r²SCAN gives Mn4Ir3Al [I-4m2] a density of 12.37 g/cm³, an energy above competing phases of 97 meV/atom, a cohesive energy of 5.21 eV/atom and a states at Fermi level of 0.35 per eV per atom.
r2SCAN+rVV10 predicts that Cu2Hg2SnO5 [R-3m] has a volume of 13.7 Å³/atom.
r²SCAN gives a (1 0 1)-oriented surface of MgAl2O4 [I-42d] a surface energy of 1.75 J/m2. When MgAl2O4 (spinel, Fd-3m) is measured, the mean surface energy is 1.8 J/m² (surface enthalpy, derived indirectly, oxide melt solution calorimetry).
r²SCAN predicts that CuAlBPN4 [I-4] has a volume of 8.6 Å³/atom.
r²SCAN gives AlHfBO5 [C2/c] a magnetic moment of 0.00 μB/atom.
r²SCAN predicts that SrFeAsO [Pm] has a largest atomic moment of 3.62 μB, a magnetisation of 0.00 T, a size of the spin polarisation at Fermi level of 0.00 % and a lead of parallel spins over the best other order of -225 meV per magnetic atom.
r2SCAN+U gives Y2Cu2O5 [Pnma] a calculated band gap of 1.24 eV.
r²SCAN gives Fe3CoB3 [Pnma] an energy above competing phases of 46 meV/atom, a cohesive energy of 5.55 eV/atom and a states at Fermi level of 0.51 per eV per atom.
r2SCAN+rVV10 predicts that PtTiF7 [P1] has a volume of 13.1 Å³/atom.
r²SCAN predicts that a (21-30)-oriented surface of ordered Sc0.25In0.75N [P6_3mc] has a surface energy of 1.56 J/m2.
r²SCAN gives MgCo2Be8Si [I-42d] a magnetic moment of 0.00 μB/atom.
PBEsol+DMFT at 600 K with a fixed double counting predicts that Ca2CoSn5 [I-42d] (double counting: fixed, bands: pbesol, kelvin: 600) has a magnetic ions' share of the states at the poorer edge of the gap by DMFT, taken as 0 if there is no gap or a wide band sets it of 0.00 %.
r2SCAN+U predicts that SrLa2Cu3O7 [Pbam] has a magnetic moment of 0.00 μB/atom.
r²SCAN gives Fe5CoGaGe [Pmm2] a magnetic moment of 1.75 μB/atom.
r²SCAN gives TiCu3Au2 [P-1] a formation energy of -0.18 eV/atom.
r2SCAN+rVV10 gives Ga3Br5 [Cc] a calculated least direct gap of 2.64 eV.
r²SCAN predicts that anti-Ruddlesden-Popper Ca4Sb2O has a magnetic moment of 0.00 μB/atom.
r²SCAN predicts that Ca6BiO8 [Fm-3m] has a shear modulus of 64 GPa and a Young's modulus of 158 GPa.
r2SCAN+rVV10 predicts that MgHfSe3 [R-3] has a formation energy of -1.46 eV/atom.
r2SCAN+rVV10 predicts that NiRh4Bi5 [C2/c] has a density of 12.09 g/cm³, an energy above competing phases of 71 meV/atom, a cohesive energy of 4.21 eV/atom and a states at Fermi level of 0.61 per eV per atom.
a study of an altermagnet's splitting in HSE06 (with r2SCAN+rVV10's k-mesh correction) gives Ag2TaXeF11 [C2/c] (remark: from a coarse k-mesh) a mean altermagnetic splitting in HSE06 of 0.059 eV.
r²SCAN gives ordered Zr0.75Ti0.25B2 [Fmmm] a shear modulus of 240 GPa and a Young's modulus of 543 GPa.
r2SCAN+rVV10 predicts that LaZnSiSb [P2_1] has a magnetic moment of 0.00 μB/atom.
r²SCAN predicts that CuBSeS [Cc] has a volume of 15.4 Å³/atom.
r²SCAN predicts that ordered MnSb0.5As0.5 [P-6m2] has a calculated band gap of 0.00 eV.
r²SCAN gives CsPO3 [P21/c] a calculated gap's slope with the logarithm of the volume of -4.94 eV, a gap's slope with pressure of 183.3 meV per GPa and a calculated least direct gap's slope with the logarithm of the volume of -5.05 eV.
HSE06 predicts that CaBe4SiP2 [R-3m] has a calculated least direct gap of 0.92 eV.
r²SCAN gives Ti5C2S [P63/mmc] a largest atomic moment of 1.03 μB, a magnetisation of 0.00 T, a size of the spin polarisation at Fermi level of 0.00 % and a lead of parallel spins over the best other order of -38 meV per magnetic atom.
r²SCAN gives FeCoPd2As2 [P-4m2] a formation energy of -0.20 eV/atom.
r²SCAN gives CaAu3BiF2 [Pm] a formation energy of -1.76 eV/atom.
r²SCAN gives Mo3GaC2 [R-3m] a density of 8.53 g/cm³, an energy above competing phases of 189 meV/atom, a cohesive energy of 5.80 eV/atom and a states at Fermi level of 0.69 per eV per atom.
PBEsol+DMFT at 600 K with a fixed double counting, paramagnetic gives NaCaNi2Ti8N12 [C2/m] a paramagnet's gap by DMFT of 0.0 eV, a mass enhancement by DMFT of 1.98, an electronic heat capacity coefficient γ by DMFT, per formula unit of 48.2 mJ/(mol K²), a largest instantaneous local moment along one axis by DMFT of 1.39 μB and a paramagnet's largest lasting local moment along one axis by DMFT of 0.50 μB.